DFT results

orthorhombic TlK2As (Amm2, orthorhombic) | WC | volume: 35.3 Å³ per atom